First-principles data

compound & space group & system & theory & remark & result \\
\hline
Nb$_3$TaP$_4$ & Pm, monoclinic & neutral tantalum vacancy, 32-site supercell & DFT-r2SCAN & - & DOS near E$_F$ (about ±0.4 eV) 0.544 states/eV per atom \\
Li2AgAl & F-43m & - & DFT-PBE & - & DOS near E$_F$ (about ±0.4 eV) 0.328 states/eV per atom \\
Mn2RuPtP2 & Pmn21 & - & DFT-r2SCAN & - & DOS near E$_F$ (about ±0.4 eV) 0.328 states/eV per atom; degree of spin polarisation around E$_F$ -12.35 %; largest on-site spin moment 3.387 μ_B \\
MgCu2-type Al$_2$Sr & - & neutral aluminum interstitial, 24-site supercell & LAK & - & DOS near E$_F$ (about ±0.4 eV) 0.388 states/eV per atom \\
TiNb$_2$HfSi$_4$ & R3m, rhombohedral & - & LAK & - & DOS near E$_F$ (about ±0.4 eV) 0.489 states/eV per atom \\
VTaTe$_5$Se$_3$ & P1, triclinic & - & TPSS & - & DOS near E$_F$ (about ±0.4 eV) 0.303 states/eV per atom; degree of spin polarisation around E$_F$ -10.14 %; largest on-site spin moment 0.821 μ_B \\
Au5Sn & R32 & neutral Sn-on-Au antisite (next to 9 Au and 3 Sn), 24-atom cell & DFT-PBEsol & doubtful & DOS near E$_F$ (about ±0.4 eV) 0.288 states/eV per atom \\
HfZrN2 & P4/mmm & neutral N vacancy (next to 4 Hf and 2 Zr), under -0.8% of biaxial strain in the (001) plane, 32-atom cell & DFT-PBE & - & DOS near E$_F$ (about ±0.4 eV) 0.326 states/eV per atom \\
BiPbAg$_2$Li$_4$ & R3m, rhombohedral & indium-on-lithium substitution (next to 4 Ag and 4 Li), on 1 of 16 sublattice sites & r2SCAN+SOC & - & DOS near E$_F$ (about ±0.4 eV) 0.174 states/eV per atom \\
MoW$_3$Si$_8$ & Pmmm, orthorhombic & - & DFT-PBE & - & DOS near E$_F$ (about ±0.4 eV) 0.140 states/eV per atom \\
epsilon-Fe2N-type W$_2$C & - & - & DFT-r2SCAN & - & DOS near E$_F$ (about ±0.4 eV) 0.538 states/eV per atom \\
NiCu & P-6m2 & Co substituting for Cu, 12.5% Co & DFT-PBEsol & - & DOS near E$_F$ (about ±0.4 eV) 1.113 states/eV per atom; degree of spin polarisation around E$_F$ -43.89 %; largest on-site spin moment 1.667 μ_B \\
WTaS$_2$Se$_2$ & P$\bar{6}$m2, hexagonal & neutral tantalum antisite on the tungsten site, 24-site supercell & PBE+D3(BJ) & - & DOS near E$_F$ (about ±0.4 eV) 0.459 states/eV per atom \\
CuAl7 & C2/m & neutral Al vacancy (site 4 of 4), 32-atom cell & DFT-r2SCAN & - & DOS near E$_F$ (about ±0.4 eV) 0.359 states/eV per atom \\
TaZr$_3$C$_4$ & R$\bar{3}$m, rhombohedral & neutral zirconium vacancy (site 2 of 2), 32-site supercell & DFT-PBEsol & - & DOS near E$_F$ (about ±0.4 eV) 0.287 states/eV per atom \\
half-Heusler PtMnSb & - & neutral antimony antisite on the manganese site, 24-site supercell & DFT-PBE & doubtful & DOS near E$_F$ (about ±0.4 eV) 0.308 states/eV per atom; degree of spin polarisation around E$_F$ 46.09 % \\